Calculated properties

PBEsol on HSE06 geometries gives the Y(Al)–Ti(Al) pair in 2H-aluminum nitride (charge -1, spin 1, about Cs symmetry, nucleus: Al with 4 N at 1.81 to 1.92 Å, 3.32 Å from the atom with the most spin, mean of 2 alike) (remark: the isotropic part lacks core polarization) an isotropic component of the aluminum-27 hyperfine interaction of 12.4 MHz and a ²⁷Al anisotropic hyperfine constant b (A∥ = a + 2b) of 0.70 MHz.